formula & space group & case & functional & remark & result \\
\hline
monoclinic InSbO4 & P21/c, monoclinic & CB electrons & r²SCAN with spin–orbit coupling & - & Seebeck coefficient at 600 K (doping 1e+18 per cm³) -400 μV/K; Seebeck coefficient at 600 K (doping 1e+19 per cm³) -210 μV/K; Seebeck coefficient at 600 K (doping 1e+20 per cm³) -69 μV/K \\
triclinic AuN2Te & P-1, triclinic & p-type carriers & r²SCAN with spin–orbit coupling & The undoped crystal's own electrons and holes change the coefficient by 10 μV/K or more up to 10¹⁸ per cm³ at 600 K and up to 10¹⁹ at 900 K, and the second set's often at heavier doping and lower temperature too. Those values hang on the gap, and on giving electrons and holes the same relaxation time. r2SCAN usually makes a gap too narrow. HSE06 gives these bands a gap of 1.13 eV & Seebeck coefficient at 600 K (doping 1e+18 per cm³) 585 μV/K; Seebeck coefficient at 600 K (doping 1e+19 per cm³) 400 μV/K; Seebeck coefficient at 600 K (doping 1e+20 per cm³) 204 μV/K; Seebeck coefficient at 600 K (doping 1e+21 per cm³) 52 μV/K \\
MgZnSe2 & P3m1 & holes & HSE06 with spin–orbit coupling & - & Seebeck coefficient at 600 K (doping 1e+18 per cm³) 626 μV/K; Seebeck coefficient at 600 K (doping 1e+19 per cm³) 429 μV/K; Seebeck coefficient at 600 K (doping 1e+20 per cm³) 242 μV/K; Seebeck coefficient at 600 K (doping 1e+21 per cm³) 90 μV/K \\
rhombohedral HgTiO3 & R-3c, rhombohedral & p-type carriers & HSE06 with spin–orbit coupling & - & Seebeck coefficient at 600 K (doping 1e+18 per cm³) 736 μV/K; Seebeck coefficient at 600 K (doping 1e+19 per cm³) 538 μV/K; Seebeck coefficient at 600 K (doping 1e+20 per cm³) 342 μV/K; Seebeck coefficient at 600 K (doping 1e+21 per cm³) 165 μV/K \\